DFT results

CCSD(T)//PBE0-D3(BJ) predicts that the gas-phase reaction Rh(EtCp)(chd) + H2 → RhH(chd) + EtCpH (chd: 1,3-cyclohexadiene) (remark: not checked against measurements; the saddle lies below the separated products; oxidative addition wasn't searched) has an enthalpy of activation at 298 K (one step, relative to separated reactants) of 193.0 kJ/mol.
PBE0-D3(BJ) predicts that the gas-phase reaction RhCp(chd) + H2 → RhH(chd) + CpH (chd: 1,3-cyclohexadiene) (remark: not checked against measurements; the saddle lies below the separated products; oxidative addition wasn't searched) has an enthalpy of activation at 298 K (one step, relative to separated reactants) of 156.2 kJ/mol and an entropy of the transition state relative to the separated reactants at 298 K and 1 bar, single step of -111 J/(mol K).
ωB97M(2)//PBE0-D3(BJ) predicts that the gas-phase reaction MoCl4 + NH3 → MoCl3(NH2) + HCl (remark: not checked against measurements; the barrier from the reactants' complex may be much higher) has an enthalpy of activation at 298 K (one step, relative to separated reactants) of 53.0 kJ/mol.
PBE0-D3(BJ) predicts that the gas-phase reaction Hf(iPr)Cl3 → HfHCl3 + propene (remark: not checked against measurements; the saddle lies below the separated products) has a one-step enthalpic barrier at 298 K of 126.5 kJ/mol and an entropy of activation at 298 K and 1 bar (one step) of -14 J/(mol K).
PBE0-D3(BJ)//ωB97X-D3(BJ) predicts that Al(CH3)2Cl + Si2H6 → AlH(CH3)Cl + CH3SiH2SiH3 (gas-phase ligand exchange) (remark: not checked against measurements) has a 298 K activation enthalpy for the singlet channel measured from the separated-reactant asymptote of 79.6 kJ/mol.
r2SCAN-D4//PBE0-D3(BJ) predicts that the gas-phase reaction TaH5 + H2S → TaH4(SH) + H2 (remark: not checked against measurements; the reactants first form a complex; the barrier from the reactants' complex may be much higher) has an enthalpy of activation at 298 K (one step, relative to separated reactants) of -35.3 kJ/mol.
r2SCAN-D4//PBE0-D3(BJ) predicts that the gas-phase reaction NiCl2 + NH3 → NiCl(NH2) + HCl (remark: not checked against measurements; the saddle lies below the separated products; the barrier from the reactants' complex may be much higher) has an enthalpy of activation at 298 K (one step, relative to separated reactants) of 66.1 kJ/mol.
CCSD(T)//PBE0-D3(BJ) gives the gas-phase reaction SrCp2 + H2O → SrCp(OH) + CpH (remark: not checked against measurements; the saddle lies below the separated products; the barrier from the reactants' complex may be much higher) an enthalpy of activation at 298 K (one step, relative to separated reactants) of 16.7 kJ/mol.
r2SCAN-D4//PBE0-D3(BJ) predicts that the gas-phase reaction Hf(NHEt)(NMe2)3 → HfH(NMe2)3 + HN=CHMe (remark: not checked against measurements; the saddle lies below the separated products) has a one-step enthalpic barrier at 298 K of 154.3 kJ/mol.
PBE0-D3(BJ)//ωB97X-D3(BJ) gives the gas-phase reaction NH3 + cyclo[OSiH2OSiH2OSiH2OSiH2] → NH2SiH2OSiH2OSiH2OSiH2OH (second reactant: a molecular model of a siloxane ring of four Si; surface modeled: silica) (remark: not checked against measurements) a 298 K activation enthalpy for the singlet channel measured from the separated-reactant asymptote of 109.7 kJ/mol.
PBE0-D3(BJ) predicts that the gas-phase reaction SiMe4 + H2S → SiMe3(SH) + CH4 (remark: not checked against measurements; the barrier from the reactants' complex may be much higher) has an enthalpy of activation at 298 K (one step, relative to separated reactants) of 198.8 kJ/mol and an entropy of the transition state relative to the separated reactants at 298 K and 1 bar, single step of -137 J/(mol K).
r2SCAN-D4//PBE0-D3(BJ) gives the gas-phase reaction AsEt3 + HF → AsEt2F + C2H6 (remark: not checked against measurements; the barrier from the reactants' complex may be much higher) an enthalpy of activation at 298 K (one step, relative to separated reactants) of 176.0 kJ/mol.
ωB97M-V//ωB97X-D3(BJ) predicts that the gas-phase reaction of Nb((CH3)3CN)(N(CH3)2)3 with SiH4 to form the addition product Nb((CH3)3CNH)(N(CH3)2)3(SiH3) (remark: not checked against measurements) has a 298 K activation enthalpy for the singlet channel measured from the separated-reactant asymptote of 132.3 kJ/mol.
PW6B95-D3(BJ)//ωB97X-D3(BJ) gives the gas-phase reaction between MoO2I2 and NH3 yielding the addition product MoO(NH2)(OH)I2 (remark: not checked against measurements) a 298 K activation enthalpy for the singlet channel measured from the separated-reactant asymptote of 95.0 kJ/mol.
PBE0-D3(BJ)//ωB97X-D3(BJ) gives the gas-phase reaction Si(OCH3)3(CH2CH2CH3) + Si(OH)3(Si(OH)3) → Si(OCH3)2(Si(OH)3)(CH2CH2CH3) + Si(OH)3(OCH3) (second reactant: a molecular model of an oxygen vacancy, which is an Si-Si bond; surface modeled: silica) (remark: not checked against measurements) a 298 K activation enthalpy for the singlet channel measured from the separated-reactant asymptote of 116.8 kJ/mol.
r2SCAN-D4//PBE0-D3(BJ) gives the gas-phase reaction VCl4 + H2O → VCl3(OH) + HCl (remark: not checked against measurements; the barrier from the reactants' complex may be much higher) an enthalpy of activation at 298 K (one step, relative to separated reactants) of 27.5 kJ/mol.